| Crystal | Symmetry | Functional | Magnetic moment [μB/atom] |
|---|---|---|---|
| Y<sub>3</sub>ZnAl | Cmcm | r²SCAN | 0.00 |